DFT results

We ran DFT-r2SCAN on HgZn6S5Se2 [Cm] and found that its lattice parameter along the a axis is 6.749 Å, its cell parameter along the b axis is 3.897 Å and its lattice parameter c is 22.73 Å. We ran DFT-r2SCAN on NiCo3 [Pm-3m] and found that its lattice parameter along the a axis is 3.497 Å, its mass density is 9.146 g/cc, its ⟨dNN⟩ is 2.473 Å and its mean Ni–neighbor distance (12 nearest neighbors) is 2.473 Å. When Na substituting for Hf (site 3 of 3) in Hf5Ti2C7 [P-1] (1 in 10) is calculated with DFT-r2SCAN, the lattice parameter along the a axis is 3.231 Å, the cell parameter along the b axis is 7.227 Å, the lattice parameter c is 7.915 Å, the ⟨dNN⟩ (dopant site, 6-fold coordination) is 2.440 Å and the change in average atomic volume is 0.719 %. We ran DFT-r2SCAN on Fe substituting for V (10-fold site) in SrV3O7 [Pmmn] (1 in 12) and found that its lattice parameter along the a axis is 5.277 Å, its cell parameter along the b axis is 10.44 Å, its lattice parameter c is 5.427 Å, its mean distance between the dopant and the closest atom is 1.710 Å and its change in average atomic volume is -0.031 %.